Computed values

HfO2 (Pca21), F on O's site next to a vacancy of O, charge 0, spin 1/2, on the O site with 3 Hf at a mean 2.10 Å and the O site with 4 Hf at a mean 2.18 Å, about C1 symmetry, nucleus: Hf with 7 O at 2.03 to 2.26 Å, 5.9 Å from the atom with the most spin by PBEsol on HSE06 geometries (remark: hardly checked against measurements for such a metal; the electron may be partly the host's own; the orbital term is left out, and may be large; the isotropic part lacks core polarization) -> A_iso(¹⁷⁷Hf) 10.3 MHz, ¹⁷⁷Hf anisotropic hyperfine parameter b (A∥ = a + 2b) 0.47 MHz